Computed values

1. amorphous InGaZnO4 of low density (4.75 g/cm³), Zn atom (bonded to 4 O at 1.92 to 2.12 Å), defect-free, quenched sample 4: LAK on r2SCAN geometries (remark: such values missed their lab check; a learned potential made the glass) zinc-67 quadrupolar coupling C_Q 33.1 MHz